DFT results

Ag2HgSnSTe3 (space group Cm), Pb substituting for Sn, 1 in 4 by MS-B86bl (remark: doubtful: it includes the strain energy of another functional's geometry) => substitution energy 0.51 eV
cubic Ta3Al2C (space group P4132), Ga substitutional on Al (Ga_Al), site fraction 1/8 by MS1 => substitution energy 0.01 eV
hexagonal ScPdSn (space group P-62c), Cd substitutional on Pd (Cd_Pd) (10-fold site), site fraction 1/12 by r2SCAN+rVV10 (remark: doubtful) => substitution energy 1.51 eV
rhombohedral In7As4Sb3 (space group R3), Si substitutional on As (Si_As) (site 2 of 2), site fraction 1/8 by PET-OMAD-S (machine-learned potential) => substitution energy 1.16 eV